First-principles data

Formula, Space group, Theory, E_f [eV atom⁻¹]
Sc₃InB₄, "Pmmm, orthorhombic", r²SCAN, -0.74
Sr₂YCu₃O₆, "P4/mmm, tetragonal", r²SCAN, -2.13